Simulation summary

amorphous W$_{64}$B$_{20}$N$_{16}$ with one W atom replaced by Zn, mean across local environments, one per site / DFT (r2SCAN) (remark: not checked against measurements; a learned potential made the glass; only 1 site gave a value; sites were chosen for an easy hop of the host's atom) / solute–vacancy binding energy for an adjacent W vacancy (positive = attraction): 0.46 eV / ΔE‡ for the hop into a neighboring W vacancy: 0.17 eV / difference in vacancy-mediated diffusion activation energy from W self-diffusion, taken as barrier difference less vacancy binding energy: -1.30 eV
amorphous W$_4$N with one W atom replaced by Be, mean across local environments, one per site / PBEsol on r2SCAN geometries (remark: not checked against measurements; a learned potential made the glass; sites were chosen for an easy hop of the host's atom) / solute–vacancy binding energy for an adjacent W vacancy (positive = attraction): -0.23 eV / ΔE‡ for the hop into a neighboring W vacancy: 0.40 eV / difference in vacancy-mediated diffusion activation energy from W self-diffusion, taken as barrier difference less vacancy binding energy: -0.04 eV
Re on W's site in amorphous W39Si23N38, mean over sites / RPBE on r2SCAN geometries (remark: not checked against measurements; a learned potential made the glass; sites were chosen for an easy hop of the host's atom) / solute–vacancy binding energy for an adjacent W vacancy (positive = attraction): 0.09 eV / ΔE‡ for the hop into a neighboring W vacancy: 1.15 eV / difference in vacancy-mediated diffusion activation energy from W self-diffusion, taken as barrier difference less vacancy binding energy: -0.23 eV
amorphous WN with one W atom replaced by Rh, mean across local environments, one per site / PBEsol on r2SCAN geometries (remark: not checked against measurements; a learned potential made the glass; some hops differ from the host atom's; only 2 sites gave a value; sites were chosen for an easy hop of the host's atom) / solute–vacancy binding energy for an adjacent W vacancy (positive = attraction): -0.14 eV
amorphous W$_{50}$Si$_{20}$N$_{30}$ with one W atom replaced by Zr, mean across local environments, one per site / DFT (r2SCAN) (remark: not checked against measurements; a learned potential made the glass; some hops differ from the host atom's; sites were chosen for an easy hop of the host's atom) / solute–vacancy binding energy for an adjacent W vacancy (positive = attraction): 0.81 eV